CHC(C)C adsorbed on Ru(10-15) | optB88-vdW//rev-vdW-DF2 (remark: the same calculation in rev-vdW-DF2 missed its lab check) | formation energy (reference species: CH4(g), H2(g)) 5.34 eV
N on O's site in amorphous InGaZnO4 of low density (5.53 g/cm³), at an O site originally bonded to Ga at 1.87 Å, In at 2.11 Å, In at 2.24 Å, In at 2.42 Å, Fermi level at the conduction band minimum, against ½N2 and ½O2 | DD-PBE0 (remark: a learned potential made the glass; not checked against measurements, and a related check on crystals missed; a single hole may be bound too weakly; one site in one model) | E_form, charge state 0 4.92 eV
H atom adsorbed on Mo(110) at a CH2CHCHCH2 precoverage of 1.8 nm⁻², 1.12 nm² cell | r2SCAN+rVV10//rev-vdW-DF2 (remark: the same calculation in rev-vdW-DF2 missed its lab check on clean surfaces) | formation energy with H2(g) as the reference state -0.98 eV | E_ads − E_ads(clean surface), positive if weaker -0.17 eV